crystal & case & functional & remark & initial-state ΔE$_{B}$(C 1s) w.r.t. perfect crystal (avg. of 2 atoms at r = 3.3 Å from defect center, higher-valued of 2 site types at this r) [eV] & initial-state C 1s BE shift vs. pristine bulk (one atom, 4.7 Å from defect center) [eV] \\
\hline
4H-silicon carbide & interstitial platinum atom (Pt$_{\mathrm{i}}$), 4H polytype, charge state -2 & r²SCAN & such values missed their lab check & -0.53 & -0.96 \\